First-principles data

* Y(OH)2F [Pmmn]: hybrid DFT (HSE06) calculated least direct gap 6.76 eV
* Na2ZrF6 [P-62m]: DFT (r2SCAN) formation energy -3.63 eV per atom
* Tl3FeCl5 [I4/mcm]: r2SCAN+U largest atomic moment 3.49 μB, magnetisation 0.00 T, lead of parallel spins over the best other order -1 meV per magnetic atom
* Pt4Sn6As3Te3 [R3]: DFT (r2SCAN) formation energy -0.41 eV per atom
* Cs3Cl4 [P4/mmm]: DFT-PBE formation energy -1.73 eV per atom
* Li2Cu2O3 [C2/m]: DFT (r2SCAN) volume 9.6 Å³ per atom
* Cs6OI2 [Fm-3m]: DFT (r2SCAN) net magnetic moment 0.00 μB per atom
* Ra2LaBiO6 [C2/m]: DFT-PBEsol volume 17.3 Å³ per atom